| crystal | space group | theory | result |
|---|---|---|---|
| Ca4SbTe2I | I4/mmm, tetragonal | r²SCAN+rVV10 | calculated direct gap Eg,dir with spin-orbit coupling included 1.23 eV |
| SrTaIr | P4/nmm, tetragonal | DFT (r2SCAN) | G 32.7 GPa; modulus of elasticity in tension 83.0 GPa; Poisson's ratio σ 0.27; crystal density 9.93 g/cc; bulk modulus 45.4 GPa; Ranganathan–Ostoja-Starzewski anisotropy index 1.8 |
| Sc4ZnSnO | Cmcm | DFT (r2SCAN) | Sc 3d PDOS per atom integrated over occupied states 1.9; Sc 3d-band center vs. EF (occupied states) -1.96 eV; Zn 3d PDOS per atom integrated over occupied states 9.9; Zn 3d-band center vs. EF (occupied states) -7.00 eV; Sn 5s PDOS per atom integrated over occupied states 1.4; Sn 5s-band center vs. EF (occupied states) -8.00 eV |
| Fr2UO2S2 | C2/m, monoclinic | r²SCAN+rVV10 | calculated smallest direct band-gap energy Eg,dir 1.68 eV; calculated band gap including spin-orbit coupling 1.30 eV; calculated direct gap Eg,dir with spin-orbit coupling included 1.40 eV |